Simulation summary

## monoclinic RbPuSnSe3 (space group P21/m)
r2SCAN+rVV10 shifted to the HSE06 gap results
calculated absorption onset relative to the band gap: 0.33 eV
E_onset (direct absorption, α = 10/μm): 2.88 eV
optical absorption coefficient for vertical transitions at a wavelength of 589 nm: 4.5 per μm
ideal solar cell efficiency η (thickness L = 0.5 μm, direct absorption): 22.8 %

## orthorhombic BaYAuSe2S (space group Cmcm)
r2SCAN+rVV10 shifted to the HSE06 gap results
calculated absorption onset relative to the band gap: 0.49 eV
E_onset (direct absorption, α = 10/μm): 3.17 eV
optical absorption coefficient for vertical transitions at a wavelength of 589 nm: 0.00 per μm
ideal solar cell efficiency η (thickness L = 0.5 μm, direct absorption): 10.5 %

## Rb2Pu2HfS6 (space group C2/m)
r2SCAN+rVV10 shifted to the HSE06 gap results
calculated absorption onset relative to the band gap: 0.22 eV
E_onset (direct absorption, α = 10/μm): 3.16 eV
optical absorption coefficient for vertical transitions at a wavelength of 589 nm: 0.00 per μm
ideal solar cell efficiency η (thickness L = 0.5 μm, direct absorption): 9.9 %

## triclinic CsCuScBr6 (space group P1)
r2SCAN+rVV10 shifted to the HSE06 gap results
calculated absorption onset relative to the band gap: 0.16 eV
E_onset (direct absorption, α = 10/μm): 2.14 eV
optical absorption coefficient for vertical transitions at a wavelength of 589 nm: 4.9 per μm
ideal solar cell efficiency η (thickness L = 0.5 μm, direct absorption): 19.6 %

## orthorhombic ordered MgSn0.5Ge0.5N2 (space group Pmn21)
r2SCAN shifted to the HSE06 gap results
calculated absorption onset relative to the band gap: 0.06 eV
E_onset (direct absorption, α = 10/μm): 3.86 eV
optical absorption coefficient for vertical transitions at a wavelength of 589 nm: 0.00 per μm
ideal solar cell efficiency η (thickness L = 0.5 μm, direct absorption): 7.2 %

## triclinic C20H10Cl2N2O2 (space group P-1)
r2SCAN+rVV10 shifted to the HSE06 gap results
calculated absorption onset relative to the band gap: 0.04 eV
E_onset (direct absorption, α = 10/μm): 2.28 eV

## KAtF2 (space group R-3m)
r2SCAN shifted to the HSE06 gap + SOC results
calculated absorption onset relative to the band gap: 0.65 eV
E_onset (direct absorption, α = 10/μm): 6.20 eV
optical absorption coefficient for vertical transitions at a wavelength of 589 nm: 0.55 per μm
ideal solar cell efficiency η (thickness L = 0.5 μm, direct absorption): 13.1 %

## rhombohedral HgMnCl6 (space group R-3m)
r2SCAN+U+rVV10 shifted to the HSE06 gap results
calculated absorption onset relative to the band gap: 0.14 eV
E_onset (direct absorption, α = 10/μm): 2.06 eV
optical absorption coefficient for vertical transitions at a wavelength of 589 nm: 16 per μm
ideal solar cell efficiency η (thickness L = 0.5 μm, direct absorption): 21.3 %

## tetragonal Rb2K5O2I3 (space group I4/mmm)
r2SCAN+rVV10 shifted to the HSE06 gap results
calculated absorption onset relative to the band gap: 0.14 eV
E_onset (direct absorption, α = 10/μm): 5.02 eV
optical absorption coefficient for vertical transitions at a wavelength of 589 nm: 0.00 per μm
ideal solar cell efficiency η (thickness L = 0.5 μm, direct absorption): 10.4 %

## monoclinic Cs3Ba(PO4)2 (space group C2/m)
r2SCAN shifted to the HSE06 gap results
calculated absorption onset relative to the band gap: 0.04 eV
E_onset (direct absorption, α = 10/μm): 0.52 eV
optical absorption coefficient for vertical transitions at a wavelength of 589 nm: 4.2 per μm

## monoclinic NaLiUS3 (space group P21/m)
r2SCAN shifted to the HSE06 gap results
calculated absorption onset relative to the band gap: 0.10 eV
E_onset (direct absorption, α = 10/μm): 2.94 eV
optical absorption coefficient for vertical transitions at a wavelength of 589 nm: 0.00 per μm
ideal solar cell efficiency η (thickness L = 0.5 μm, direct absorption): 10.4 %

## orthorhombic K2LiInBi2 (space group Ibam)
r2SCAN+rVV10 shifted to the HSE06 gap results
calculated absorption onset relative to the band gap: 0.30 eV
E_onset (direct absorption, α = 10/μm): 1.64 eV
optical absorption coefficient for vertical transitions at a wavelength of 589 nm: 35 per μm
ideal solar cell efficiency η (thickness L = 0.5 μm, direct absorption): 17.2 %

## orthorhombic SmErCr2O8 (space group F222)
r2SCAN+U shifted to the HSE06 gap results
remark: 4f levels left out
calculated absorption onset relative to the band gap: 0.31 eV
E_onset (direct absorption, α = 10/μm): 2.34 eV
optical absorption coefficient for vertical transitions at a wavelength of 589 nm: 0.00 per μm
ideal solar cell efficiency η (thickness L = 0.5 μm, direct absorption): 9.6 %

## tetragonal Co2IrO6 (space group P42/mnm)
r2SCAN+U shifted to the HSE06 gap results
calculated absorption onset relative to the band gap: 0.17 eV
E_onset (direct absorption, α = 10/μm): 1.31 eV
optical absorption coefficient for vertical transitions at a wavelength of 589 nm: 31 per μm
ideal solar cell efficiency η (thickness L = 0.5 μm, direct absorption): 27.3 %

## monoclinic CsSrAsSe4 (space group P21/m)
r2SCAN+rVV10 shifted to the HSE06 gap results
calculated absorption onset relative to the band gap: 0.21 eV
E_onset (direct absorption, α = 10/μm): 2.90 eV
optical absorption coefficient for vertical transitions at a wavelength of 589 nm: 0.19 per μm
ideal solar cell efficiency η (thickness L = 0.5 μm, direct absorption): 16.8 %

## orthorhombic Na3BaCa2BiSb2 (space group Amm2)
r2SCAN+rVV10 shifted to the HSE06 gap results
calculated absorption onset relative to the band gap: 0.48 eV
E_onset (direct absorption, α = 10/μm): 2.06 eV
optical absorption coefficient for vertical transitions at a wavelength of 589 nm: 11 per μm
ideal solar cell efficiency η (thickness L = 0.5 μm, direct absorption): 21.3 %

## triclinic GaSe2 (space group P1)
r2SCAN+rVV10 shifted to the HSE06 gap results
calculated absorption onset relative to the band gap: 0.07 eV
E_onset (direct absorption, α = 10/μm): 2.55 eV
optical absorption coefficient for vertical transitions at a wavelength of 589 nm: 4.8 per μm
ideal solar cell efficiency η (thickness L = 0.5 μm, direct absorption): 27.4 %

## trigonal YCuTe2 (space group P3m1)
r2SCAN+rVV10 shifted to the HSE06 gap results
calculated absorption onset relative to the band gap: 0.97 eV
E_onset (direct absorption, α = 10/μm): 2.16 eV
optical absorption coefficient for vertical transitions at a wavelength of 589 nm: 2.3 per μm
ideal solar cell efficiency η (thickness L = 0.5 μm, direct absorption): 9.2 %

## tetragonal ordered Hg0.5Zn0.5S (space group I-42d)
r2SCAN shifted to the HSE06 gap results
calculated absorption onset relative to the band gap: 0.06 eV
E_onset (direct absorption, α = 10/μm): 2.88 eV
optical absorption coefficient for vertical transitions at a wavelength of 589 nm: 5.3 per μm
ideal solar cell efficiency η (thickness L = 0.5 μm, direct absorption): 28.1 %

## rhombohedral CsPaAs2 (space group R-3m)
r2SCAN+rVV10 shifted to the HSE06 gap results
calculated absorption onset relative to the band gap: 0.06 eV
E_onset (direct absorption, α = 10/μm): 2.09 eV
optical absorption coefficient for vertical transitions at a wavelength of 589 nm: 15 per μm
ideal solar cell efficiency η (thickness L = 0.5 μm, direct absorption): 22.9 %

## triclinic TlHg2MnCl8 (space group P-1)
r2SCAN+U+rVV10 shifted to the HSE06 gap results
calculated absorption onset relative to the band gap: 0.06 eV
E_onset (direct absorption, α = 10/μm): 3.03 eV
optical absorption coefficient for vertical transitions at a wavelength of 589 nm: 0.00 per μm
ideal solar cell efficiency η (thickness L = 0.5 μm, direct absorption): 15.1 %

## Cs2TlBr5 (space group Pnma)
r2SCAN+rVV10 shifted to the HSE06 gap results
calculated absorption onset relative to the band gap: 0.28 eV
E_onset (direct absorption, α = 10/μm): 3.00 eV
optical absorption coefficient for vertical transitions at a wavelength of 589 nm: 0.028 per μm
ideal solar cell efficiency η (thickness L = 0.5 μm, direct absorption): 14.2 %

## monoclinic Na3Fe2PdO6 (space group C2/m)
r2SCAN+U shifted to the HSE06 gap results
calculated absorption onset relative to the band gap: 0.05 eV
E_onset (direct absorption, α = 10/μm): 3.26 eV
optical absorption coefficient for vertical transitions at a wavelength of 589 nm: 0.00 per μm
ideal solar cell efficiency η (thickness L = 0.5 μm, direct absorption): 6.2 %

## Sr2NbMoO6 (space group C2/m)
r2SCAN+U shifted to the HSE06 gap results
calculated absorption onset relative to the band gap: 0.96 eV
E_onset (direct absorption, α = 10/μm): 2.50 eV
optical absorption coefficient for vertical transitions at a wavelength of 589 nm: 0.080 per μm
ideal solar cell efficiency η (thickness L = 0.5 μm, direct absorption): 8.7 %